DFT results

Q: What does PBEsol ΔSCF on r2SCAN+rVV10 geometries give for a surface Hf atom (bonded to 6 O, and to O of the adsorbate; 1.8 Å below the adsorbate-free surface's top heavy atom; one of 2 alike) beside the adsorbed product of the step O-H* + SiPh(OMe)3 → O-SiPh(OMe)2* + MeOH on hydroxylated monoclinic HfO2 (-111) facet with 2.3 terminal OH and 2.3 μ-OH groups per nm² (coverage 0.76 per nm²) (remark: its lab check passed, but had no case like this; the product may have lower forms; less sure for a transition metal in a compound)?
A: The core-level Hf 4f7/2 binding-energy shift (relative to the substrate's own line) is 0.04 eV.

Q: What does r2SCAN ΔSCF on r2SCAN+rVV10 geometries give for a Hf atom (in C7H20HfN3; bonded to 3 N, and to 2 O of the surface) of the adsorbed product of the step O-Hf(NEtMe)3* + MeNH2 → O-Hf(NHMe)(NEtMe)2* + HNEtMe (earlier: Hf(NEtMe)4 binds at O-H and loses NEtMe as HNEtMe) on α-cristobalite SiO2(101) with 4.9 Q³ silanols/nm² (coverage 0.61 per nm²) (remark: not checked against measurements; the product may have lower forms; less sure for a transition metal in a compound)?
A: The core-level Hf 4f7/2 binding-energy shift (relative to Hf bonded to 4 N in gaseous Hf(NEtMe)4) is 0.84 eV, the initial-state part of the Hf 4f7/2 shift (relative to Hf bonded to 4 N in gaseous Hf(NEtMe)4) is 1.19 eV and the final-state (screening) part of the Hf 4f7/2 shift (relative to Hf bonded to 4 N in gaseous Hf(NEtMe)4) is -0.35 eV.